tetragonal Si$_2$Ta$_2$Ti [#127]; r²SCAN; ρ(300 K): 25.9 μΩ·cm
monoclinic B$_2$Ni$_2$Sc [#15]; PBEsol; ρ(300 K): 83.1 μΩ·cm
hexagonal SbSc [#194], 2 GPa; r²SCAN; ρ(300 K): 19.7 μΩ·cm
hexagonal MoRu$_3$ [#194]; PBEsol; ρ(300 K): 19.0 μΩ·cm
orthorhombic Mo$_2$N$_2$TiV [#44]; PBEsol; ρ(300 K): 30.1 μΩ·cm
tetragonal Ca$_2$CuSr [#99]; PBEsol; ρ(300 K): 20.9 μΩ·cm
rock-salt CHf; r²SCAN; ρ(300 K): 13.3 μΩ·cm; vs experimental value: resistivity = 45 μΩ cm (rock salt)
trigonal C$_3$HfN$_3$V$_5$ [#156]; r²SCAN (remark: doubtful); ρ(300 K): 104.0 μΩ·cm
trigonal C$_4$Nb$_3$Si$_2$Ti$_3$ [#156]; PBEsol; ρ(300 K): 24.5 μΩ·cm
MgScAgNi [F-43m]; r²SCAN; ρ(300 K): 13.1 μΩ·cm
tetragonal AlCu$_4$Zn$_2$ [#139]; PBEsol; ρ(300 K): 6.5 μΩ·cm
tetragonal Al$_2$CoCu [#123]; r²SCAN; ρ(300 K): 13.2 μΩ·cm